Computed values

Task: estimate the vdW-DF2 result for Ni3Co3Al2 (P-6m2, #187) (on the lattice of Ir3Co3Al2).
Answer: calculated band-gap energy 0.00 eV

Q: What does revTPSS give for ScTi3N4 (Pm-3m)?
A: The calculated band-gap energy is 0.00 eV.

Task: estimate the PBE+D3(BJ) result for Li2InSb (P4/mmm) (+2.4% biaxial strain in the (001) plane, other dimensions held).
Answer: calculated band-gap energy 0.00 eV

Task: estimate the DFT-PBE result for tetragonal HfO2 (-0.5% biaxial strain in the (001) plane).
Answer: calculated band-gap energy 4.59 eV
Experimentally, unstrained HfO2 (monoclinic, P21/c) has a band gap of 5.7 eV.

Q: What does rSCAN give for Pb2TiSnO6 (I4mm, #107) (+1.6% biaxial strain in the (001) plane)?
A: The calculated band-gap energy is 2.85 eV.

Q: What does DFT-PBEsol give for W4SeS7 (Cm) (-2.4% biaxial strain in the (100) plane)?
A: The calculated band-gap energy is 0.86 eV.

Task: estimate the DFT-PBEsol result for Co3NiCu (R3m, #160) (+0.8% uniaxial strain along [0001]).
Answer: calculated band-gap energy 0.00 eV

Task: estimate the DFT-PBE result for Sr2MnFeO6 (P4/mmm, #123) (+2.25% shear strain between [110] and [001]).
Answer: calculated band-gap energy 0.00 eV